First-principles data

tetragonal V2Co2Pt (P4/mbm, tetragonal)
functional: r²SCAN
V–Co nearest-neighbor distance: 2.34 Å
Co–Pt nearest-neighbor distance: 2.61 Å

triclinic C10H24AlNO (P-1, triclinic)
functional: r2SCAN + spin-orbit coupling
SOC-induced valence-band spin splitting: 0.00 meV
valence-band spin-splitting constant: 0.00 eV Å
spin splitting Δ_CB: 0.00 meV
conduction-band spin-splitting coefficient α: 0.00 eV Å